| Formula | Symmetry | System | Method | Remark | Result |
|---|---|---|---|---|---|
| Al₄N₃P | Pm | - | LDA | - | m_e* 0.26 m₀ |
| NaSr₂SbO | P4/mmm | - | PBEsol | - | heat of formation -1.62 eV atom⁻¹ |
| RbPN₂ | Fd-3m | - | PET-MAD-S 1.6 (machine-learned potential) | - | VRH shear modulus G 124.5 GPa; Young's modulus (Voigt–Reuss–Hill average) 304.7 GPa; elastic stiffness coefficient c11 280.4 GPa; elastic stiffness coefficient c12 135.1 GPa; elastic stiffness coefficient c44 178.7 GPa; Poisson's ratio (Voigt–Reuss–Hill average) 0.223 |
| CaMgTl2BrCl5 | P1 | at 1 GPa | r²SCAN | doubtful | mean atomic volume 26.7 A^3/atom |
| MgCdPt₂In₂ | P-4m2 | - | PBEsol | - | mean atomic volume 21.1 A^3/atom |
| Cu2Al2TeSeS2 | P1 | - | LDA | - | mean atomic volume 20.3 A^3/atom |
| V₂TaSn | Cmcm | -2.25% biaxial strain in the (001) plane, other dimensions held | r²SCAN | without LO-TO splitting | highest Γ-point phonon frequency 316 cm⁻¹ |
| Zr₂N | R-3m | - | PET-OMAD-S (machine-learned potential) | - | heat of formation -1.36 eV atom⁻¹ |